DFT results

| formula | symmetry | case | functional | remark | result |
|---|---|---|---|---|---|
| Na2AgPO4 | I-42m | neutral Na antisite on the Ag site, 32-atom cell, from the pure elements | LDA | doubtful: it includes the strain energy of another functional's geometry | E_form -3.16 eV |
| M'-GdTaO4 | - | Ti substitutional on Gd, 1 in 4 | GGA-PBEsol | - | total spin moment m_s of the cell 22 Bohr magnetons; maximum local spin moment 6.782 Bohr magnetons |
| LaTlSSe | R3m | - | SevenNet-0 (machine-learned potential) | without LO-TO splitting | top zone-centre optical mode 195 1/cm |
| Ca3Cu2O4Cl2 | I4/mmm | P substituting for O, 25% P | r²SCAN | - | D(E) averaged from about 0.4 eV below to about 0.4 eV above E_F 0.319 states/eV per atom |
| Y2PtSi | Amm2 | (010) surface, 5.9 Å film | r²SCAN | - | work function φ 3.65 eV |
| Hg5ZnS3Se3 | P3m1 | I substituting for Se (site 1 of 3), 1 in 9 | r2SCAN+D3(BJ)+SOC | doubtful: it includes the strain energy of another functional's geometry | energy of substitution 0.17 eV |
| Tl2Fe3S4 | Ibam | Zn substitutional on Tl, 12.5% Zn | GGA-PBEsol | - | length of lattice vector a 5.060 Å; unit cell dimension b 10.24 Å; cell parameter along the c axis 12.78 Å; mean distance between the dopant and its 18 nearest neighbours 3.444 Å; change in cell volume per atom 0.182 % |
| ordered Cd0.6Hg0.4Se0.2Te0.8 (100) surface | Imm2 | 9.1 Å film | PBEsol+D3(BJ) | - | electron affinity (EA) 4.02 eV |
| Fe2CoNi3 | Cmmm | (010) surface, 15.7 Å film | WC | - | magnetization M 1.53 μB/atom |
| ordered PtS0.8Se0.6Te0.6 | P3m1 | neutral Te antisite on the Se site (site 1 of 3), 45-atom cell, from the pure elements | rVV10 | - | E_form 0.19 eV |
| HfTaSe | P4/nmm | Mo substituting for Ta, 1 in 8 | r2SCAN+D3(BJ)-ATM | - | D(E) averaged from about 0.4 eV below to about 0.4 eV above E_F 0.493 states/eV per atom |
| MnTiF6 (001) surface | Fm-3m | 15.8 Å film | WC | - | maximum local spin moment 4.449 Bohr magnetons |
| TiVO4 (010) surface | Imm2 | 5.6 Å film | SOGGA | - | magnetization M 0.14 μB/atom |
| ordered AlAs0.5Sb0.5 | R-3m | neutral H interstitial, 28-atom cell | GAM | - | D(E) averaged from about 0.4 eV below to about 0.4 eV above E_F 0.364 states/eV per atom |
| WRh3 (10-11) surface | P6_3/mmc | 9.6 Å film | GGA-PBEsol | - | D(E) averaged from about 0.2 eV below to about 0.2 eV above E_F 0.998 states/eV per atom |
| GaB4P4Sb | I-4 | - | r2SCAN+D4 | - | theoretical largest energy gap near the Fermi level 1.220 eV; theoretical HOMO-LUMO gap 1.220 eV |